Simulation summary

Q: What does HSE06 give for an O-site vacancy in ZnGa2O4 (zinc gallium oxide) (#74) (8h position, fractional coordinates 0, 0.01, 0.24) (remark: further charges may be stable)?
A: The transition level (0/2+) above Ev is 2.21 eV and the transition level (0/2+) below Ec is 1.16 eV.

Task: estimate the r2SCAN with HSE06 band edges result for a Cl-site vacancy in LiCl·H2O (#63).
Answer: transition level (-/+) above Ev 4.43 eV and transition level (-/+) below Ec 2.51 eV

Q: What does HSE06 give for a N substitutional on O in fergusonite lanthanum orthoniobate (#15) (8f lattice site located at 0.24, 0.47, 0.18)?
A: The triple donor level (2+/3+) above Ev is 1.12 eV and the triple donor level (2+/3+) below Ec is 4.25 eV.

Q: What does DD-RSH-CAM give for a Sn substitutional on As in Ca4As3 (#55) (4f site at (0, 0.5, 0.12)) (remark: further charges may be stable)?
A: The acceptor level (-/0) above Ev is 0.26 eV and the acceptor level (-/0) below Ec is 0.98 eV.

Task: estimate the DD-RSH-CAM result for a F substitutional on S in W3Se4S2 (#187) (remark: The perfect crystal gains by a distortion that a defect or a carrier set off in another calculation, so it is probably unstable at 0 K, and these numbers are for the undistorted form).
Answer: donor level (0/+) above Ev 0.30 eV and donor level (0/+) below Ec 0.87 eV

Task: estimate the HSE06 result for interstitial H in Hf3O3N2 (#63) (remark: further charges may be stable).
Answer: transition level (-/+) above Ev 2.93 eV and transition level (-/+) below Ec 1.65 eV

Task: estimate the HSE06 result for a Ge-site vacancy in Sr5Ge2N6 (#15).
Answer: acceptor level (-/0) above Ev 2.24 eV and acceptor level (-/0) below Ec 0.26 eV

Task: estimate the HSE06 result for the Ge–Ge complex (Ge_Ga–Ge_Ga) in monoclinic gallium sesquioxide (remark: at or just beyond a band edge in HSE06).
Answer: transition level (0/2+) above Ev 4.25 eV and transition level (0/2+) below Ec -0.07 eV

Task: estimate the r2SCAN with HSE06 band edges result for a Fe substitutional on Zn in ZnBe3Se4 (#215) (remark: further charges may be stable).
Answer: donor level (0/+) above Ev 0.83 eV, donor level (0/+) below Ec 2.73 eV, acceptor level (-/0) above Ev 2.59 eV and acceptor level (-/0) below Ec 0.97 eV

Q: What does r2SCAN+rVV10 with HSE06 band edges give for an Al substitutional on Mg in MgZnSe2 (#31)?
A: The donor level (0/+) above Ev is 2.97 eV and the donor level (0/+) below Ec is 0.04 eV.

Task: estimate the HSE06 result for a Ge-site vacancy in MgGe2O5 (#2) (2i site at (0.31, 0.68, 0.76)) (remark: further charges may be stable).
Answer: transition level (0/2+) above Ev 1.66 eV, transition level (0/2+) below Ec 3.00 eV, transition level (4-/0) above Ev 2.61 eV and transition level (4-/0) below Ec 2.05 eV

Task: estimate the r2SCAN with HSE06 band edges result for a La substitutional on Ca in Ca5Ga6O14 (#36) (crystallographic site 4a located at 0, 0.03, 0).
Answer: transition level (-/+) above Ev 4.64 eV and transition level (-/+) below Ec 0.27 eV